According to HSE06@PBE, a (001)-oriented surface of aluminum tantalate (C2/m, No. 12) (12.3 Å film) has a theoretical band gap of 5.82 eV.

According to GGA-PBEsol, SnGe2SiO8 (Pm) has a conduction-band effective mass of 0.25 m0.